Calculated properties

When C16H12N2O8Zn (Fdd2) is calculated with r2SCAN+rVV10, the pressure coefficient of the band gap dE_g/dP is 11.8 meV/GPa, the calculated derivative of the band gap with respect to ln V is -0.23 eV, the calculated rate of change of the minimum vertical gap with the natural logarithm of volume is -0.30 eV and the bulk modulus (K) is 19.7 GPa.

We ran r2SCAN+U+rVV10 on vanadium oxydibromide (VOBr2) (Immm) and found that its pressure coefficient of the band gap dE_g/dP is -20.5 meV/GPa, its calculated derivative of the band gap with respect to ln V is 0.54 eV, its calculated rate of change of the minimum vertical gap with the natural logarithm of volume is -0.99 eV, its fractional change in magnetic moment per fractional change in volume is 0.31 and its bulk modulus (K) is 26.5 GPa.

We ran r2SCAN+rVV10 on PTeS3 (P21/c) and found that its pressure coefficient of the band gap dE_g/dP is -295 meV/GPa, its calculated derivative of the band gap with respect to ln V is 3.41 eV, its calculated rate of change of the minimum vertical gap with the natural logarithm of volume is 1.90 eV and its bulk modulus (K) is 11.5 GPa.

When cesium tetrabromogallate (CsGaBr4) (Pnma) is calculated with r2SCAN+rVV10, the pressure coefficient of the band gap dE_g/dP is -1.2 meV/GPa, the calculated derivative of the band gap with respect to ln V is 0.01 eV, the calculated rate of change of the minimum vertical gap with the natural logarithm of volume is -0.12 eV and the bulk modulus (K) is 12.2 GPa.